Computed values

Sr3Au4Ge4 (space group Immm) by r2SCAN with the coupling to phonons => electronic specific heat coefficient γ calculated with r2SCAN 18.65 mJ/(mol K²)
GaTi3N2 (space group P6_3/mmc) by r2SCAN with the coupling to phonons => electronic specific heat coefficient γ calculated with r2SCAN 12.30 mJ/(mol K²)